Computed values

Within LDA, Zr2PtGe (P21/m) is found to have a DOS within ~0.2 eV of EF of 0.791 states/eV per atom.
Within optB88-vdW, the (001) surface of FeSi2 (P4/mmm) (5.1 Å film) is found to have a DOS within ~0.2 eV of EF of 0.481 states/eV per atom.
Within PBEsol, HfAg (P4/nmm) is found to have a DOS within ~0.2 eV of EF of 0.523 states/eV per atom and an average vF of 4.944 10⁵ m/s.
InAu2Pd (I-4m2, #119) was studied in PBEsol, where its DOS within ~0.2 eV of EF equals 0.391 states/eV per atom, its average vF equals 8.629 10⁵ m/s, its Voigt–Reuss–Hill shear modulus equals 27.34 GPa, its Hill-averaged Young's modulus equals 77.47 GPa, its C11 equals 176.5 GPa and its C12 equals 143.9 GPa.
Within BEEF-vdW, AlGa2PtLa(100) surface (Imm2, #44) (8.5 Å slab) (remark: doubtful) is found to have a DOS within ~0.2 eV of EF of 0.643 states/eV per atom.
Within r²SCAN, Zr3Mg(10-10) surface (R-3m, #166) (9.1 Å slab) is found to have a DOS within ~0.2 eV of EF of 1.125 states/eV per atom.
MgAu2Ga (P63/mmc) was studied in r²SCAN, where its DOS within ~0.2 eV of EF equals 0.206 states/eV per atom.
Within PBEsol, a (001) film of VPt3 (about 9 Å thick ({0001} on the underlying hexagonal axes)) is found to have a DOS within ~0.2 eV of EF of 0.906 states/eV per atom, a spin polarization near the Fermi level of 24.46 % and a maximum site-projected spin moment of 0.752 Bohr magnetons.
Bi2Hg(10-10) surface (P-3m1, #164) (15.6 Å slab) was studied in r²SCAN, where its DOS within ~0.2 eV of EF equals 0.448 states/eV per atom.
Within r²SCAN, In2AuPd8(001) surface (C2/m, #12) (12.1 Å slab) is found to have a DOS within ~0.2 eV of EF of 0.584 states/eV per atom.
Within r2SCAN+SOC, Pt2ThB2C(100) surface (I4/mmm, #139) (7.6 Å slab) is found to have a DOS within ~0.2 eV of EF of 0.610 states/eV per atom.
Within PBEsol, Ni6Pt2Fe (C2/m, #12) is found to have a DOS within ~0.2 eV of EF of 1.186 states/eV per atom, a spin polarization near the Fermi level of -52.04 %, a Voigt–Reuss–Hill shear modulus of 95.01 GPa, a Hill-averaged Young's modulus of 251.3 GPa, a maximum site-projected spin moment of 2.864 Bohr magnetons and a νH of 0.323.
Within vdW-DF2, Ta3WMo (C2/m) is found to have a DOS within ~0.2 eV of EF of 0.770 states/eV per atom.
A (001) film of CrRh2 (about 11 Å thick, with Mo for the outermost Cr) was studied in r²SCAN, where its DOS within ~0.2 eV of EF equals 0.900 states/eV per atom.
Within PBEsol, Bi2Ti(100) surface (Fddd, #70) (8.6 Å slab) is found to have a DOS within ~0.2 eV of EF of 0.820 states/eV per atom.
MnYSiN(100) surface (P4/nmm, #129) (3.6 Å slab) was studied in vdW-DF2, where its DOS within ~0.2 eV of EF equals 0.735 states/eV per atom and its maximum site-projected spin moment equals 0.000 Bohr magnetons.
Within PBEsol, Ga2Au3Y(100) surface (C2/m, #12) (22.9 Å slab) is found to have a DOS within ~0.2 eV of EF of 0.376 states/eV per atom.
Ni2MgSi2(100) surface (I4/mmm, #139) (7.6 Å slab) was studied in r²SCAN, where its DOS within ~0.2 eV of EF equals 0.480 states/eV per atom.
GaZn2Y3 (P-3m1, #164) was studied in vdW-DF, where its DOS within ~0.2 eV of EF equals 0.902 states/eV per atom.
GaTi4C2As(11-20) surface (P-6m2, #187) (4.6 Å slab) was studied in HSE06, where its DOS within ~0.2 eV of EF equals 0.273 states/eV per atom.
The (001) surface of Hf2PtGa2 (C2/m) (8.6 Å film) was studied in WC, where its DOS within ~0.2 eV of EF equals 0.655 states/eV per atom.
Within r²SCAN, WVGeSi3 (Amm2, #38) is found to have a DOS within ~0.2 eV of EF of 0.312 states/eV per atom.
Within TM, a (0001)-cut slab of Co2Si3 (roughly 9 Å in thickness, outermost Si sites occupied by Ge) is found to have a DOS within ~0.2 eV of EF of 0.710 states/eV per atom.
Within PBEsol, La4CaTe5(001) surface (I4/mmm, #139) (16.0 Å slab) is found to have a DOS within ~0.2 eV of EF of 0.506 states/eV per atom.
Within BEEF-vdW, Zn4Sc5Mg(110) surface (P4/mmm, #123) (9.3 Å slab) is found to have a DOS within ~0.2 eV of EF of 1.306 states/eV per atom.
GaPdO2(11-20) surface (R-3m, #166) (8.8 Å slab) was studied in r²SCAN, where its DOS within ~0.2 eV of EF equals 0.263 states/eV per atom.
PtNb(100) surface (Pmma, #51) (4.6 Å slab) was studied in PBEsol, where its DOS within ~0.2 eV of EF equals 1.380 states/eV per atom.
AlZn2Cu(100) surface (Pmmn, #59) (6.4 Å slab) was studied in LDA, where its DOS within ~0.2 eV of EF equals 0.326 states/eV per atom.
A sheet of Hf2VTe6 (C2/m) (1 layer) was studied in rVV10, where its DOS within ~0.2 eV of EF equals 0.527 states/eV per atom, its spin polarization near the Fermi level equals 69.60 % and its maximum site-projected spin moment equals 1.666 Bohr magnetons.
Within HSE06, a (101)-cut slab of In2Pd4La (thickness ≈ 9 Å, indices referred to the ordered cell, Ga substituted for the outermost In) is found to have a DOS within ~0.2 eV of EF of 0.333 states/eV per atom.
A (10-10)-cut slab of AuYbSb (roughly 8 Å in thickness, outermost Au sites occupied by Ag) was studied in MS-B86bl, where its DOS within ~0.2 eV of EF equals 0.143 states/eV per atom.
The (110) surface of AuAgCu2 (Pmmm) (6.6 Å film) was studied in r2SCAN+SOC, where its DOS within ~0.2 eV of EF equals 0.292 states/eV per atom.